Calculated properties

Formula  Case  Theory  Remark  Initial-state part of the Cl 2p3/2 shift (relative to Cl bonded to Mo in gaseous MoO2Cl2) [eV]
HfO₂ (amorphous, 6.7 surface F per nm²)  Cl atom (bonded to Mo; one of 2 alike) of intact adsorbed MoO2Cl2, surface coverage 0.84 nm⁻²  r²SCAN ΔSCF on r²SCAN+rVV10 geometries  not checked against measurements; one small patch, and a learned potential made the glass; the surface is metastable, as it has a lower form; at best metastable, as a reacted form is lower  0.83